DFT results

orthorhombic LaI<sub>3</sub>(0 0 1) (space group Cmcm) (outermost layer I, subsurface LaI, from the bulk band edges) was studied in hybrid DFT (HSE06), where its electron affinity equals 4.08 eV.
Within r2SCAN+rVV10, the (101) surface of BaMn2Bi2 (space group I4/mmm) (ending in half a plane of Ba over Mn, from the bulk band edges) is found to have an electron affinity of 2.21 eV.
Within hybrid DFT (HSE06), trigonal CuScS<sub>2</sub>(10-12) (space group P3m1) (outermost layer S, subsurface Cu, from the bulk band edges) is found to have an electron affinity of 3.67 eV.
orthorhombic BaCrF<sub>5</sub>(0 1 0) (space group P2<sub>1</sub>2<sub>1</sub>2<sub>1</sub>) (outermost layer half a layer of F, subsurface BaCrF, F, half a layer of F and F, from the bulk band edges) was studied in hybrid DFT (HSE06), where its electron affinity equals 2.42 eV.